Calculated properties

formula  space group  method  remark  result
Li2NdCuOSeS  P4/nmm, tetragonal  HSE06  4f levels left out  calculated band gap 2.61 eV
Zn2AuInS4  R-3m, rhombohedral  r²SCAN  -  shear modulus 25 GPa; Young's modulus 67 GPa
Ca17AgMo5TcO36  P1, triclinic  r²SCAN  -  net magnetic moment 0.00 μB/atom
ordered Cs0.5K0.5InF3  Pmn2_1, orthorhombic  HSE06  -  calculated least direct gap 4.31 eV; calculated band gap with spin-orbit coupling 4.30 eV